Crystal  Symmetry  Case  Theory  Remark  Result  measured
gaseous BH2(OEt)  -  name: ethoxyborane  ωB97X-D3(BJ)  -  zero-point energy 2.527 eV  -
GeO2 on (110) germanium  -  O atom (bonded to 2 Ge at 1.74 Å with an angle of 143°; 5.6 Å into the amorphous GeO2 from the interface) in a stack  HSE06  one small model of the interface  intrinsic-atomic-orbital (IAO) charge of O (ground state) -0.85 e  -
a-In-Zn-O (In:Zn = 1:3) containing an H_i defect  -  -  HISS  a learned potential made the glass; not checked against measurements; some of its traps are shallow in r2SCAN, and may ionise in a larger cell  standard deviation over sites of the energy as a hydroxyl beside two trapped electrons less that as a hydride (charge -1) 0.50 eV  -
CoSi2  Fm-3m  randomly placed interstitial O atoms, 2.9 per 100 lattice sites  PBEsol  -  typical distance from O to the nearest O 4.81 Å; typical distance from O to the nearest Co 1.98 Å; typical distance from O to the nearest Si 1.68 Å; typical distance from Co to the nearest Co 3.73 Å; typical distance from Co to the nearest Si 2.27 Å; typical distance from Si to the nearest Si 2.63 Å  -
the gas-phase reaction Zr(OMe)4(NH3) → Zr(OMe)4 + NH3  -  -  r²SCAN-D4//PBE0-D3(BJ)  not checked against measurements  bond dissociation enthalpy at 298 K 53.3 kJ/mol  -
gaseous GaEtCl2  -  name: dichloro(ethyl)gallium  binary-encounter-Bethe (BEB) theory on Hartree-Fock orbitals with an ωB97M-V threshold  not checked against measurements  electron-impact ionization rate coefficient (Maxwellian electrons, kT = 2 eV) 2.1e-16 m³/s; electron-impact ionization rate coefficient (Maxwellian electrons, kT = 3 eV) 2.1e-15 m³/s; electron-impact ionization rate coefficient (Maxwellian electrons, kT = 5 eV) 1.6e-14 m³/s; electron-impact ionization rate coefficient (Maxwellian electrons, kT = 10 eV) 9.3e-14 m³/s  -
amorphous SiO2 with 4.1 OH per nm²  -  band of the O-H stretch of hydrogen-bonded OH bonded to Si (the lower in wavenumber of 2 such; one mode per cell) at the reacting site before the step O-H* + O-SiH3* → (O)2SiH2* + H2 (earlier: SiH3(NiPr2) binds at O-H and loses NiPr2 as HNiPr2), 1.5 nm² cell  PBEsol  not checked against measurements; one small patch, and a learned potential made the glass  infrared intensity (per cell, field normal to the surface) 0.0 km/mol  -
Ru  P63/mmc  (20-23) surface, unreconstructed, terrace ending in a close pair of planes, vicinal to (10-11), second lowest-energy edge termination in PBEsol, whose least coordinated atom is Ru with 7 neighbours  r²SCAN+rVV10 on rescaled PBEsol geometries  not checked against measurements; run without spin, though a magnetic state lies lower  work function 4.8 eV  Ru (hcp, P63/mmc): work function = 4.71 eV (298 K)